1. orthorhombic NiCu (space group Pmmn), (001) plane strained biaxially by +0.75%: PBEsol d_max from Ni to its first coordination shell 2.545 Å, strain perpendicular to the (001) plane -0.710 %
2. orthorhombic ordered NiGe0.25Si0.75 (space group Amm2), (001) plane strained biaxially by +1.5%: r²SCAN d_max from Ni to its first coordination shell 3.016 Å, strain perpendicular to the (001) plane -0.802 %
3. B33 ZrNi, P = 5 GPa: PBEsol d_max from Ni to its first coordination shell 2.708 Å, volume change -3.087 %
4. orthorhombic Ni3Pd (space group Cmmm), P = 16 GPa: PBE d_max from Ni to its first coordination shell 3.040 Å, volume change -7.268 %
5. orthorhombic CoNiGeSi (space group Pmc21), uniaxially strained by -0.75% along [010]: PBEsol d_max from Ni to its first coordination shell 2.741 Å, average transverse strain 0.282 %
6. orthorhombic Co4Pt2TiNiAl8 (space group Imm2), (001) plane strained biaxially by +3%: PBE d_max from Ni to its first coordination shell 2.826 Å, strain perpendicular to the (001) plane -2.818 %
7. monoclinic Ni3Sn2Bi2 (space group Cm), uniaxially strained by +1% along [100]: PBE d_max from Ni to its first coordination shell 3.241 Å, average transverse strain -0.263 %
8. Ni2PAs (space group C2/m), at 4 GPa: PBEsol d_max from Ni to its first coordination shell 2.571 Å, volume change -2.246 %